{"formula": "cobalt disilicide", "sg": "Fm-3m, #225", "case": "decohesion at a (111) layer of carbon atoms substituting for silicon, fluorite lattice, C sheet at 2.05 per nm² = 1 per 4 2D primitive cells, neutral cell, interplanar spacing at the cut 1.53 Å, Si termination on both cleaved faces", "xc": "r2SCAN", "remark": "not checked against measurements; r2SCAN probably overstates the clean faces' magnetism", "E_seg per C atom (bulk → relaxed cleavage surface, negative values weaken cohesion) [eV]": -0.83, "relative shift of the relaxed separation work from the pure-crystal value [%]": -8.1, "relaxed work of separation W_sep (both surfaces combined) [J/m²]": 3.09}